According to DFT (LDA), Mg3HgTe2Se2 in Amm2 has a conduction-band effective mass of 0.10 m₀.